## an isolated pair of neutral Sr and I atoms, lowest electronic state found, positive if the I end is positive
scalar-relativistic r²SCAN results
electric dipole moment at an internuclear distance of 2.4 Å: -3.15 D
electric dipole moment at an internuclear distance of 2.6 Å: -3.62 D

## aqueous conversion of [Cu(CH4N2S)(H2O)5]²⁺ (octahedral, doublet, ligand bound by 1 S) to [Cu(CH4N2S)(H2O)4]²⁺ (square pyramidal, doublet, ligand bound by 1 S), balanced by liquid water; ligand, in any protonation state: thiourea
ωB97M-V/SMD//B3LYP-D4 with 12 explicit outer waters and a learned potential's vibrations results
remark: not checked against measurements; unsure by about 10 kJ/mol
ΔG°(25 °C): 16.0 kJ mol⁻¹